Calculations on Al on Ga's site next to interstitial N in wurtzite GaN [P63mc] (charge +1, spin 1, about Cs symmetry, nucleus: Ga with 4 N at 1.90 to 1.98 Å, 2.68 Å from the atom with the most spin) with HSE06 (remark: the isotropic part lacks core polarization) yield a principal ⁶⁹Ga hyperfine value (smallest in size) of 32.9 MHz, a principal ⁶⁹Ga hyperfine value (middle in size) of 33.2 MHz and a principal ⁶⁹Ga hyperfine value (largest in size) of 66.2 MHz.
Calculations on Ir on Ga's site in InGaZnO4 [P2/m] (Ga and Zn ordered in rows, charge +1, spin 1/2, about Cs symmetry, nucleus: Ga with 5 O at 1.89 to 2.23 Å, 3.16 Å from the atom with the most spin) with HSE06 (remark: the isotropic part lacks core polarization) yield a principal ⁶⁹Ga hyperfine value (smallest in size) of -10.1 MHz, a principal ⁶⁹Ga hyperfine value (middle in size) of -11.0 MHz and a principal ⁶⁹Ga hyperfine value (largest in size) of -11.1 MHz.
With HSE06, we obtain for the Ga vacancy adjacent to a substitutional F impurity at the O site in beta-Ga<sub>2</sub>O<sub>3</sub> [C2/m, no. 12] (charge +1, spin 3/2, on the Ga site with 4 O at a mean 1.84 Å and the O site with 3 Ga at a mean 1.91 Å, about Cs symmetry, nucleus: Ga with 4 O at 1.82 to 1.87 Å, 1.87 Å from the atom with the most spin, mean of 2 alike) (remark: the ground state is unsure; the isotropic part lacks core polarization) a principal ⁶⁹Ga hyperfine value (smallest in size) of -31.9 MHz, a principal ⁶⁹Ga hyperfine value (middle in size) of -33.5 MHz and a principal ⁶⁹Ga hyperfine value (largest in size) of -33.8 MHz.
Calculations on the H interstitial adjacent to the As vacancy in GaAs (charge -1, spin 1/2, about C1 symmetry, nucleus: Ga with 3 As at 2.48 to 2.50 Å and 1 H at 2.56 Å, with the most spin) with HSE06 (remark: this charge is never the stable one; the isotropic part lacks core polarization) yield a principal ⁶⁹Ga hyperfine value (smallest in size) of 2213 MHz, a principal ⁶⁹Ga hyperfine value (middle in size) of 2218 MHz and a principal ⁶⁹Ga hyperfine value (largest in size) of 2424 MHz.